Simulation summary

| Formula | Space group | System | Method | V/N [A^3/atom] |
|---|---|---|---|---|
| Al1 Ga1 Sn4 Y4 | Pmmn | SL with (m, n) = (2, 2) | DFT (r2SCAN) | 25 |
| TiFe2Al | P4/mmm | - | PET-OMat-S (machine-learned potential) | 12 |